Calculated properties

Ta3VC4 (space group Cmmm) was studied in RPBE, where its D(E) averaged from about 0.4 eV below to about 0.4 eV above E_F equals 0.384 states/eV per atom.

Within GFN1-xTB (tight binding), tantalum tungsten molybdenum sulfide (TaW2MoS8) (space group P-6m2) (under biaxial strain of +1% in the (0001) plane, other dimensions fixed) is found to have a D(E) averaged from about 0.4 eV below to about 0.4 eV above E_F of 0.242 states/eV per atom, a total energy per atom referenced to zero strain of 2.354 meV/atom and a half-trace of the in-plane stress tensor (compression negative) of 2.119 GPa.

cesium thallium niobium oxide (CsTlNb2O7) (space group P4/mmm) was studied in PBE (remark: doubtful), where its D(E) averaged from about 0.4 eV below to about 0.4 eV above E_F equals 0.282 states/eV per atom.

V5B2Si (space group I4/mcm) (+3% uniaxial strain along [110]) was studied in LAK, where its D(E) averaged from about 0.4 eV below to about 0.4 eV above E_F equals 0.416 states/eV per atom.

platinum cobalt nickel silicide (PtCo2NiSi8) (space group P4/mmm) (P = 4 GPa) was studied in LDA, where its D(E) averaged from about 0.4 eV below to about 0.4 eV above E_F equals 0.224 states/eV per atom.

Within PBEsol, L10 MnPd (space group P4/mmm) (under +3% shear between [100] and [001]) is found to have a D(E) averaged from about 0.4 eV below to about 0.4 eV above E_F of 0.492 states/eV per atom, a maximum site-projected spin moment of 3.672 Bohr magnetons, a total energy per atom referenced to zero strain of 4.043 meV/atom and a shear stress of 3.151 GPa. When unstrained MnPd (CuAuI type, P4/mmm) is measured, the ordered moment is 4.4 μB (for Mn, 298 K, neutron diffraction).

copper(II) selenide (space group Cmcm) (+0.75% strain applied along the [001] axis) was studied in MS2, where its D(E) averaged from about 0.4 eV below to about 0.4 eV above E_F equals 0.355 states/eV per atom.

calcium iron sulfide (CaFe2S4) (space group I41/amd) (P = 3 GPa) was studied in PBE (remark: doubtful: the average over energy may be far from the value at the Fermi level itself, and can even change the other way), where its D(E) averaged from about 0.4 eV below to about 0.4 eV above E_F equals 0.574 states/eV per atom.

Within PBE, ordered Hf0.5Zr0.5NiAl (space group Amm2) ((001) biaxial strain, ε = +2%) is found to have a D(E) averaged from about 0.4 eV below to about 0.4 eV above E_F of 0.523 states/eV per atom.

Within r2SCAN+rVV10, AgRu intermetallic (space group Pmmn) is found to have a D(E) averaged from about 0.4 eV below to about 0.4 eV above E_F of 0.920 states/eV per atom and a ΔE vs. P-6m2 order of -109.8 meV/atom.

ruthenium iridium oxide (RuIrO4) (space group P-421m) ((110) biaxial strain, ε = +3%) was studied in r2SCAN+rVV10, where its D(E) averaged from about 0.4 eV below to about 0.4 eV above E_F equals 0.484 states/eV per atom.

Within PBE, γ-cobalt orthosilicate (under uniaxial strain of +2% in the [001] direction, other dimensions fixed) is found to have a D(E) averaged from about 0.4 eV below to about 0.4 eV above E_F of 0.607 states/eV per atom, a DOS spin polarization near E_F of -98.20 %, a maximum site-projected spin moment of 2.596 Bohr magnetons, a total energy per atom referenced to zero strain of 3.262 meV/atom and a uniaxial stress (tension positive) of 5.601 GPa. Experiment gives unstrained Co2SiO4 (Pnma) an ordered moment of 3.87 μB (single crystal, for Co, Co1 site (4a), neutron diffraction).